Computed values

crystal & space group & case & functional & ΔE_f(q = +2) with the Fermi energy at the VBM [eV] & ΔE_f(q = +1) with the Fermi energy at the VBM [eV] & ΔE_f(q = 0) with the Fermi energy at the VBM [eV] & ΔE_f(q = -1) with the Fermi energy at the VBM [eV] & ΔE_f(q = -2) with the Fermi energy at the VBM [eV] \\
\hline
Ca3Al2Si3O12 & Ia-3d & oxygen-site vacancy, under the most favorable growth conditions for the defect & r2SCAN with HSE06 band edges & -5.22 & -1.90 & 1.68 & 8.48 & 16.01 \\